Compound; Symmetry; Case; Theory; Result; lab value
Rb₂PtS₂; Immm; -; HSE12s+SOC; theoretical smallest direct gap 3.140 eV; -
rock-salt magnesium monoxide; -; [001] axis strained uniaxially by -1%; r²SCAN; "density 3.646 g/cm³; mean distance to the nearest neighbour 2.076 Å; shortest distance from O to its first shell of neighbours 2.076 Å; longest distance from O to its first shell of neighbours 2.103 Å; mean transverse strain 0.242 %"; unstrained MgO (magnesia, Fm-3m): density = 3.58 g/cm³